Calculated properties

S3SeZn4 (P-43m), silver interstitial (Ag_i), chemically ordered alloy / HSE06 hybrid DFT / Ag–Zn nearest-neighbour bond length for charge +1: 2.60 Å / Ag–Se nearest-neighbour bond length for charge -1: 2.49 Å